DFT results

At the r2SCAN+rVV10 level, La₂Ga₂Se (space group R3̄m) shows an interband ε2 (3 eV) of 9.9 and an interband ε2 (5 eV) of 10. According to r2SCAN + SOC, KCN₄HO₅ (space group Cc) has a valence spin splitting of 0.00 meV and a conduction spin splitting of 0.00 meV.